First-principles data

- the reaction MoO(OH)Br2* → MoOBr2* + OH* on Si-terminated tetragonal MoSi2(112): rev-vdW-DF2 (remark: the surface itself rearranges) stretched Mo-O bond length in the TS geometry (bond breaking) 2.92 angstrom, ν$_{imag}$ of the transition state (magnitude, slab frozen) 107 cm⁻¹, q$_{Bader}$(ads) at the TS -2.44 e, ZPE correction to the forward barrier -0.02 eV
- surface reaction MoOF$_{3}$_ads → MoF$_{3}$_ads + O_ads on single-crystal Mo(110): rev-vdW-DF2 (remark: the saddle has no imaginary mode on a rigid slab; an earlier saddle may be higher) stretched Mo-O bond length in the TS geometry (bond breaking) 2.86 angstrom, q$_{Bader}$(ads) at the TS -1.72 e, ZPE correction to the forward barrier -0.02 eV
- bond cleavage in MoO$_{2}$Br* yielding MoOBr* and O* on the Mo/N-terminated (001) facet of β-phase Mo$_{2}$N: rev-vdW-DF2 stretched Mo-O bond length in the TS geometry (bond breaking) 3.41 angstrom, ν$_{imag}$ of the transition state (magnitude, slab frozen) 98 cm⁻¹, q$_{Bader}$(ads) at the TS -1.50 e, ZPE correction to the forward barrier -0.03 eV